At the LDA level, Zr₂S (space group P6₃/mmc) shows a lowest optical phonon at the zone centre (negative if imaginary) of 77.23 cm⁻¹.
According to PBEsol, BaBiO2Cl (space group Cmcm) (remark: without LO-TO splitting) has a highest zone-center phonon of 548 cm⁻¹.
According to PBEsol, CaSnSeO6 (space group P312) has a static dielectric constant of 10.8.
According to PBEsol, Ni2AuPb (space group Fm-3m) has a formation energy of 0.10 eV per atom.
At the PET-OMat-S (machine-learned potential) level, ScGaAlN3 (space group I4mm) (-1.6% uniaxial strain along [001]) shows an energy relative to the unstrained cell of 2.060 meV/atom and a uniaxial stress, positive in tension of -4.251 GPa.
At the PBEsol level, NaCl-type sodium bromide (at 6 gigapascals) shows a lattice constant a of 5.583 Å, a density of 3.928 g/cm³, a mean distance to the nearest neighbour of 2.791 Å, a shortest distance from Na to its first shell of neighbours of 2.791 Å, a longest distance from Na to its first shell of neighbours of 2.791 Å and a change in volume of -16.49 %. In experiments on NaBr (NaCl structure, Fm-3m) at ambient pressure, a = 5.94 Å (x-ray diffraction). In experiments on NaBr (cubic, Fm-3m) at ambient pressure, the density is 3.2 g/cm³ (298 K).
At the PBEsol level, B19 NbPt shows a volume of 15.9 Å³ per atom.
According to optB86b-vdW, GeTe2 (space group Pbcn) has a calculated band gap of 0.00 eV. In experiments on GeTe2 (amorphous), the optical gap is 0.85 eV (film, as-deposited, 100 nm thick, Tauc plot).
At the r2SCAN level, NbCo₃Al₂ (space group P4/mmm) shows a density of states within about 0.4 eV of the Fermi level of 0.510 states/eV per atom.
According to r2SCAN, AgIrCuAl₃ (space group P2/m) (using the RuIrCuAl₃ cell parameters) has a density of states within about 0.2 eV of the Fermi level of 0.332 states/eV per atom, a Drude plasma energy (mean over directions) of 6.249 eV and a resistivity times mean free path, ρλ (mean over directions) of 11.47 10⁻¹⁶ Ω m².
At the AM05 level, HfPbGe2O8 (space group Pmmm) shows a calculated band gap of 0.52 eV.
At the PBEsol level, Ca₃Cu₂Ga (space group P4/mmm) shows a formation energy of -0.15 eV per atom.
According to r2SCAN, BiInS₃ (space group P2₁/m) has a volume of 25.8 Å³ per atom.
At the TM level, Mg₃Zr₂Ru (space group P4/mmm) shows a formation energy of -0.15 eV per atom.
At the B1WC level, BeZnTeS (space group Cm) (remark: doubtful: it includes the strain energy of another functional's geometry) shows an energy of mixing from BeZnS2 and BeZnTe2 in the Cm structure of 60.18 meV/atom.
At the PET-OMat-S (machine-learned potential) level, epsilon-tricobalt nitride (under biaxial strain of -0.75% in the (112̄0) plane) shows an energy relative to the unstrained cell of 1.043 meV/atom and a mean in-plane stress, positive in tension of -2.389 GPa.
At the PBEsol level, SrZnP (space group C2/m) shows a shear modulus (Hill average) of 27.96 GPa, a Young's modulus (Hill average) of 71.97 GPa, a Poisson's ratio (Hill average) of 0.287, a longitudinal speed of sound in a polycrystal of 4.582 km/s and a transverse speed of sound in a polycrystal of 2.506 km/s.
According to HSE06, ordered In₀.₇₅Al₀.₂₅N (space group P4̄3m) (under biaxial strain of +1% in the (001) plane) has a calculated smallest direct gap of 1.483 eV.
According to HSE06, ferroelectric lithium niobate (space group R3c) (under biaxial strain of +2% in the (0001) plane, other dimensions fixed) has a calculated band gap of 4.98 eV. Measurements on unstrained LiNbO3 (R3c) find an optical gap of 3.78 eV (single crystal, indirect, non-reduced crystal, optical absorption).
According to GFN1-xTB (tight binding), GaAlP2 (space group I-42d) (-1.5% biaxial strain in the (001) plane) has a volume of 21.6 Å³ per atom.
According to r2SCAN, LaPtBi₂ (space group P4/nmm) (remark: without LO-TO splitting) has a highest zone-center phonon of 123 cm⁻¹.
At the PET-OMAD-S (machine-learned potential) level, Ca₄Mg (space group I4/m) shows a formation energy of -0.02 eV per atom.
According to r2SCAN+D3(BJ)-ATM, TiSi₅C₆ (space group P3m1) has a hole mass (harmonic mean over directions) of 0.755 m_e.
At the DD-r2SCANH level, YTeI (space group Pmmn) shows a calculated smallest direct gap of 2.691 eV.